Computed values

## rhombohedral graphite (C), at 2 gigapascals
LDA (VWN) results
calculated VBM–CBM gap: 0.0 eV
measured: C (diamond, Fd-3m) at ambient pressure: band gap 5.5 eV (298 K)

## CdZn4Se4Te (Cm)
PBEsol results
S-wave velocity of the polycrystalline material: 2.100 km/s
elastic Debye temperature θD: 241.0 K